Simulation summary

Q: What does HSE06 (partly with r²SCAN force constants) + T-matrix and Boltzmann transport give for silicon-site magnesium (Mg_Si) in beta-trisilicon tetranitride (neutral charge state, spin moment 2 μB, defect density 1×10²⁰ cm⁻³, orientationally averaged) (remark: the same calculation in r2SCAN missed its lab check; leaves out scattering by the defect's spin or reorientation; this method makes the pure crystal's conductivity far too high; the force constants are rough)?
A: The added lattice thermal resistivity Δ(1/κL) at 300 K is 9.0 m K/kW.